{"compound": "TiSi3TaC5", "space_group": "P3m1", "system": "Zr-on-Ta substitution, 1 in 4", "method": "r²SCAN", "cell parameter a [Å]": 3.197, "unit cell dimension c [Å]": 13.30, "average nearest-neighbor distance at the 4-coordinate dopant site [Å]": 2.135, "relative change in mean atomic volume [%]": 0.853}
{"compound": "WInO4", "space_group": "C2/m", "method": "PBEsol", "heat of formation [eV/atom]": -1.9}
{"compound": "Rh5AlTa2", "space_group": "P4/mmm", "system": "far pair", "method": "PBEsol", "DOS within ~0.4 eV of E_F [states/eV per atom]": 0.359, "pair interaction energy E_int (negative values indicate attraction) [eV]": 0.784}
{"compound": "Ge2Si", "space_group": "P21", "system": "(100) facet, 11.7 Å film, hydrogen-capped", "method": "HLE17", "ionisation energy [eV]": 6.3}